Calculated properties

Q: What does r²SCAN give for CaPbB2O6 (R-3)?
A: The bulk modulus is 114 GPa.

Task: estimate the r²SCAN+rVV10 result for VZn3Hg8Se12 (P1).
Answer: bulk modulus 55 GPa